Computed values

diamond cubic Si [Fd-3m], Cl on Si's site, charge 0, spin 1/2, about C1 symmetry, nucleus: Si with 4 Si at 2.35 to 2.36 Å, 3.65 Å from the atom with the most spin; HSE06 hybrid DFT (remark: may be spin-contaminated; the isotropic part lacks core polarization); ²⁹Si isotropic hyperfine coupling constant: -33.3 MHz; ²⁹Si anisotropic hyperfine parameter b (with A∥ = a + 2b): -2.76 MHz
3C-silicon carbide, Fe-on-Si substitution, 3C polytype, charge +1, spin 1/2, about D2d symmetry, nucleus: Si with 4 C at 1.88 to 1.89 Å, 4.36 Å from the atom with the most spin, mean of 2 alike; DD-PBE0 on HSE06 geometries (remark: the ground state is unsure; may be spin-contaminated; the isotropic part lacks core polarization); ²⁹Si isotropic hyperfine coupling constant: -0.87 MHz; ²⁹Si anisotropic hyperfine parameter b (with A∥ = a + 2b): -0.25 MHz